Simulation summary

At the transition-state theory on optB88-vdW//r2SCAN+rVV10 (no better than guessing on published processes) level, the initial uptake of (1-ethyl-1,4-cyclohexadiene)(ethylbenzene)ruthenium after the inhibitor bis(dimethylamino)dimethylsilane (100 Pa; a full layer wherever it stays) on bare Ru(0001) versus methylated amorphous SiO2 (a model of SiOCH), with 2.8 Si-CH3 and 1.4 OH per nm² (precursor at 10 Pa) (remark: r2SCAN+rVV10 missed its lab check on sticking probabilities; first steps on ideal surfaces, not a film's selectivity; one patch of a glass that a learned potential made; the slab may have a lower form; this approach missed its lab check on selectivity; uptake on Ru(0001) is rough; uptake on SiOCH may be too low) shows a log10 of the ratio of the uptake rate on Ru(0001) to that on SiOCH at 150 °C of -10.0.